Formula	Symmetry	Case	Method	Result	lab value
rock-salt NbC	-	(001) surface plane, t_film = 13.3 Å	MEAM (force field)	E_surf 2.5 J/m²	NbC (Fm-3m): mean surface energy = 2.35 J/m²
PtS2	No. 164	two-dimensional structure, number of layers: 4	PBE+D3(BJ)	mean nearest-neighbour (NN) spacing 2.390 Å; vertical distance between the top and bottom atoms 16.62 Å; mean spacing of neighbouring layers 4.723 Å	-
B19 TiPt	Pmma	neutral Pt vacancy, 32-atom cell, Ti-rich	DFT (PBEsol)	defect formation enthalpy ΔHf 1.5 eV	-
Zr5CN4	No. 12	(100) surface plane, t_film = 9.3 Å	WC	work function Φ 3.1 eV	-